At the BEEF-vdW level, an antimony-for-phosphorus substitution (SbP) in skutterudite YRu4P12 (1/24 substitution) (remark: doubtful: the average over energy may be far from the value at the Fermi level itself, and can even change the other way) shows an electronic DOS in a window of about ±0.4 eV centered on the Fermi energy of 0.175 states/eV per atom. According to HSE06 hybrid DFT, neutral antisite indium on the antimony sublattice (InSb) (site 1 of 2) in ordered InAs0.25Sb0.75 [P-1] (supercell size: 32 atoms) has an electronic DOS in a window of about ±0.4 eV centered on the Fermi energy of 0.420 states/eV per atom.